Simulation summary

[r2SCAN] ordered SbP1.5As0.5Ga (space group Pm): E_f = -0.08 eV per atom
[PBEsol] NaO (space group P-62m): a-axis lattice constant = 6.201 Å, c = 4.437 Å, mass per unit volume = 2.629 g/cm3, average nearest-neighbor distance = 1.940 Å [observed: a = 6.22, c = 4.47 Å (hexagonal), density = 2.55 g/cm³ (hexagonal)]